Q: What does GW (G₀W₀@r2SCAN) give for CsBiS2 (space group R3m) (constrained to the CsBiSe2 lattice)?
A: The calculated smallest direct gap is 2.427 eV.
Measurements on unstrained CsBiS2 (β, CsSbS2 type, P21/c) find a band gap of 1.43 eV.

Q: What does HSE06+D3 give for C4H5N3O2 (space group P1) (at a pressure of 6 GPa)?
A: The calculated smallest direct gap is 2.960 eV and the hole mass (harmonic mean over directions) is 1.356 m_e.

Task: estimate the HSE result for Cu2Al4AsPSe4 (space group C222).
Answer: calculated smallest direct gap 1.946 eV

Q: What does MGGAC give for C4H4N2O3 (space group P-1) (at 3 GPa)?
A: The calculated smallest direct gap is 3.100 eV.